First-principles data

With DFT (r2SCAN), we obtain for L12 Pd3Mn a magnetic moment per atom of 0.00 μ_B/atom.
Calculations on UFeI6 (C2/m) with r²SCAN+U+rVV10 yield a magnetic moment per atom of 0.00 μ_B/atom.
Calculations on Sn4Co (I41/acd) with DFT (r2SCAN) yield a magnetic moment per atom of 0.00 μ_B/atom.
Calculations on TaCrIr2 (I4/mmm) with DFT (r2SCAN) yield a magnetic moment per atom of 0.00 μ_B/atom.
With DFT (r2SCAN), we obtain for Ga3Co4Nb (R-3m) a magnetic moment per atom of 0.32 μ_B/atom.
Calculations on CrFeAc2O6 (P4/mmm) with r²SCAN+U yield a magnetic moment per atom of 0.00 μ_B/atom.
With DFT (r2SCAN), we obtain for IrNi2Fe (Pmmn) a magnetic moment per atom of 1.34 μ_B/atom.
With DFT (r2SCAN), we obtain for Pd8V2Nb (C2/m) a magnetic moment per atom of 0.00 μ_B/atom.
Calculations on RuRhBaO6 (P312) with DFT (r2SCAN) yield a magnetic moment per atom of 0.00 μ_B/atom.
Calculations on τ-Al2Co21B6 with DFT (r2SCAN) yield a magnetic moment per atom of 0.90 μ_B/atom.
Calculations on Ni5Ca (P6/mmm) with DFT (r2SCAN) yield a magnetic moment per atom of 0.43 μ_B/atom.
With r²SCAN+U, we obtain for Mn2Sr3O5Cl2 (I4/mmm) a magnetic moment per atom of 0.67 μ_B/atom.
With r²SCAN+U, we obtain for IrFeLaO6 (P312) a magnetic moment per atom of 0.00 μ_B/atom.
With DFT (r2SCAN), we obtain for Zn17Pu2 (R-3m) a magnetic moment per atom of 0.00 μ_B/atom.
Calculations on PdNi5 (Cmmm) with DFT (r2SCAN) yield a magnetic moment per atom of 0.69 μ_B/atom.
With r²SCAN+rVV10, we obtain for CoK5O2Te (P4/mmm) a magnetic moment per atom of 0.00 μ_B/atom.
Calculations on Zn4CoY5 (P4/mmm) with DFT (r2SCAN) yield a magnetic moment per atom of 0.00 μ_B/atom.
With DFT (r2SCAN), we obtain for NiRhPd (I4mm) a magnetic moment per atom of 0.77 μ_B/atom.
Calculations on V6Cr5Co (Immm) with DFT (r2SCAN) yield a magnetic moment per atom of 0.17 μ_B/atom.
With r²SCAN+U, we obtain for Ni3O4 (Fd-3m) a magnetic moment per atom of 0.00 μ_B/atom.
Calculations on VAu (C2/m) with DFT (r2SCAN) yield a magnetic moment per atom of 0.00 μ_B/atom.
With DFT (r2SCAN), we obtain for Y3InAl3 (C2/m) a magnetic moment per atom of 0.16 μ_B/atom.
With DFT (r2SCAN), we obtain for Zn4MoV (F-43m) a magnetic moment per atom of 0.00 μ_B/atom.
Calculations on NpRb2F7 (C2/c) with r²SCAN+U yield a magnetic moment per atom of 0.20 μ_B/atom.
With DFT (r2SCAN), we obtain for HfCrLiSe4 (P2/m) a magnetic moment per atom of 0.00 μ_B/atom.
With r²SCAN+rVV10, we obtain for RuTlNa2Cl8 (P2/m) a magnetic moment per atom of 0.00 μ_B/atom.
Calculations on UMn2K3Se6 (C2/m) with r²SCAN+rVV10 yield a magnetic moment per atom of 0.92 μ_B/atom.
Calculations on Mn2PuO6 (Pnnm) with r²SCAN+U yield a magnetic moment per atom of 1.11 μ_B/atom.
Calculations on Rh5VMg2B2 (P4/mbm) with DFT (r2SCAN) yield a magnetic moment per atom of 0.00 μ_B/atom.
With DFT (r2SCAN), we obtain for HfTiAu6 (C2/m) a magnetic moment per atom of 0.00 μ_B/atom.
Calculations on Rb2MnI2Br4 (I4/mmm) with r²SCAN+U+rVV10 yield a magnetic moment per atom of 0.34 μ_B/atom.
Calculations on C10H8CuN10 (P21/c) with r²SCAN+rVV10 yield a magnetic moment per atom of 0.03 μ_B/atom.